Relaxed structures from a DFT study of these cases:
- solid C20H44Cl2N4Si2 (SMILES CC(C)(C)N1CCN(C(C)(C)C)[Si]1(Cl)[Si]1(Cl)N(C(C)(C)C)CCN1C(C)(C)C); molecular crystal
- gaseous C20H44Cl2N4Si2 (SMILES CC(C)(C)N1CCN(C(C)(C)C)[Si]1(Cl)[Si]1(Cl)N(C(C)(C)C)CCN1C(C)(C)C)

They can include metastable forms, forms that only their symmetry keeps from distorting, and reference structures, such as a clean host or a free molecule. Many lattices were held, and may come from another functional.

The crystal (C20H44Cl2N4Si2), relaxed in rev-vdW-DF2 with the lattice free:
{"group": "P2_1/c", "cell": {"a": 11.969, "b": 16.704, "c": 16.782, "beta": 130.65}, "sites": [["C", "4e", 0.0035, 0.7463, 0.1275], ["C", "4e", 0.0661, 0.5093, 0.3848], ["C", "4e", 0.118, 0.5812, 0.0045], ["C", "4e", 0.1554, 0.7143, 0.6916], ["C", "4e", 0.1619, 0.0524, 0.4591], ["C", "4e", 0.1695, 0.6777, 0.6146], ["C", "4e", 0.2137, 0.535, 0.9896], ["C", "4e", 0.2195, 0.0246, 0.9739], ["C", "4e", 0.2286, 0.0449, 0.0675], ["C", "4e", 0.2295, 0.2191, 0.6768], ["C", "4e", 0.276, 0.7218, 0.2589], ["C", "4e", 0.2858, 0.1647, 0.2931], ["C", "4e", 0.2863, 0.539, 0.8782], ["C", "4e", 0.3057, 0.604, 0.8241], ["C", "4e", 0.324, 0.2479, 0.7907], ["C", "4e", 0.3358, 0.5394, 0.5079], ["C", "4e", 0.373, 0.5364, 0.0952], ["C", "4e", 0.3761, 0.2173, 0.9596], ["C", "4e", 0.3817, 0.1417, 0.0136], ["C", "4e", 0.4861, 0.2414, 0.8399], ["Cl", "4e", 0.115, 0.7417, 0.3848], ["Cl", "4e", 0.2196, 0.0226, 0.7526], ["H", "4e", 0.002, 0.583, 0.9316], ["H", "4e", 0.0086, 0.201, 0.4253], ["H", "4e", 0.0113, 0.2157, 0.3217], ["H", "4e", 0.0201, 0.5347, 0.6407], ["H", "4e", 0.0475, 0.564, 0.4114], ["H", "4e", 0.0484, 0.0557, 0.3836], ["H", "4e", 0.0555, 0.5261, 0.3164], ["H", "4e", 0.0842, 0.2086, 0.9203], ["H", "4e", 0.0844, 0.6316, 0.5657], ["H", "4e", 0.1113, 0.2208, 0.636], ["H", "4e", 0.1218, 0.5519, 0.0649], ["H", "4e", 0.1545, 0.095, 0.0479], ["H", "4e", 0.155, 0.7243, 0.5622], ["H", "4e", 0.1587, 0.6429, 0.0301], ["H", "4e", 0.1658, 0.0814, 0.5198], ["H", "4e", 0.17, 0.1597, 0.2583], ["H", "4e", 0.196, 0.5073, 0.5882], ["H", "4e", 0.2265, 0.0128, 0.3249], ["H", "4e", 0.2337, 0.087, 0.4521], ["H", "4e", 0.2475, 0.2413, 0.1334], ["H", "4e", 0.2605, 0.1579, 0.6735], ["H", "4e", 0.2635, 0.6738, 0.2084], ["H", "4e", 0.2691, 0.6946, 0.3153], ["H", "4e", 0.2784, 0.6505, 0.6553], ["H", "4e", 0.3025, 0.1257, 0.2486], ["H", "4e", 0.3147, 0.594, 0.5332], ["H", "4e", 0.3193, 0.2338, 0.466], ["H", "4e", 0.3287, 0.5763, 0.7764], ["H", "4e", 0.3302, 0.5556, 0.4418], ["H", "4e", 0.3415, 0.0613, 0.1378], ["H", "4e", 0.3567, 0.1419, 0.3743], ["H", "4e", 0.3767, 0.5095, 0.1569], ["H", "4e", 0.3867, 0.7477, 0.3026], ["H", "4e", 0.3948, 0.5173, 0.9486], ["H", "4e", 0.3961, 0.1583, 0.0834], ["H", "4e", 0.4017, 0.6422, 0.8845], ["H", "4e", 0.4137, 0.5983, 0.1178], ["H", "4e", 0.436, 0.7371, 0.0784], ["H", "4e", 0.4484, 0.5018, 0.0921], ["H", "4e", 0.4486, 0.5192, 0.5739], ["H", "4e", 0.4776, 0.1045, 0.0406], ["H", "4e", 0.4874, 0.6786, 0.6614], ["H", "4e", 0.4891, 0.2377, 0.9993], ["H", "4e", 0.4955, 0.7227, 0.2059], ["N", "4e", 0.168, 0.6502, 0.7582], ["N", "4e", 0.2057, 0.5753, 0.9075], ["N", "4e", 0.2418, 0.0986, 0.9368], ["N", "4e", 0.2983, 0.1967, 0.8494], ["Si", "4e", 0.0861, 0.646, 0.8134], ["Si", "4e", 0.1759, 0.1202, 0.8117]]}

A free molecule (20 C, 2 Cl, 44 H, 4 N and 2 Si atoms), relaxed in rev-vdW-DF2:
72
pbc="F F F"
H -0.398 -0.644 3.769
H -2.128 -0.524 4.194
H -1.339 -2.111 4.161
H -3.905 -1.264 2.527
H -3.188 -2.887 2.571
H -3.423 -2.062 1.004
H -0.936 -2.458 0.488
H -0.762 -3.249 2.069
H 0.299 -1.871 1.645
H -1.175 4.539 -0.121
H -1.11 4.805 -1.877
H 0.031 3.667 -1.111
H -0.743 1.743 -2.685
H -1.746 2.982 -3.457
H -2.501 1.47 -2.888
H -4.165 2.634 -1.422
H -3.556 4.108 -2.228
H -3.676 4.061 -0.462
H 0.125 -1.704 -4.58
H 1.129 -0.388 -3.915
H -0.434 -0.814 -3.154
H 3.151 -1.833 -3.608
H 2.195 -3.034 -4.523
H 2.977 -3.509 -3.008
H 0.766 -4.217 -1.905
H -0.67 -3.163 -2.056
H 0.026 -3.95 -3.499
H 1.197 2.252 0.807
H 1.682 2.523 2.494
H 0.458 1.273 2.113
H 1.832 -0.487 3.344
H 2.938 0.85 3.769
H 3.584 -0.625 3.026
H 4.639 0.685 1.114
H 4.091 2.175 1.909
H 3.666 1.87 0.201
H -2.395 1.254 3.019
H -3.597 0.819 1.768
H -3.016 3.026 1.17
H -1.3 2.833 1.611
H 3.046 -3.05 -1.018
H 1.639 -3.101 0.074
H 3.279 -1.951 1.366
H 3.942 -1.091 -0.056
Cl -2.419 -0.97 -1.458
Cl 1.741 1.504 -1.903
N -1.64 -0.008 1.476
N -1.881 1.892 -0.227
N 1.538 -1.622 -1.476
N 2.074 -0.335 0.675
C -1.38 -1.13 3.662
C -3.149 -1.913 2.059
C -0.72 -2.276 1.554
C -1.002 4.043 -1.089
C -1.732 2.222 -2.661
C -3.436 3.456 -1.349
C 0.46 -1.218 -3.65
C 2.456 -2.682 -3.513
C 0.27 -3.466 -2.54
C 1.39 1.748 1.769
C 2.728 0.067 3.024
C 3.803 1.397 1.184
C -2.53 1.068 1.941
C -2.169 2.323 1.148
C 2.298 -2.425 -0.508
C 3.007 -1.445 0.425
C -1.735 -1.312 2.176
C -2.001 2.894 -1.31
C 1.179 -2.245 -2.769
C 2.504 0.705 1.642
Si -1.253 0.283 -0.193
Si 1.067 -0.137 -0.728
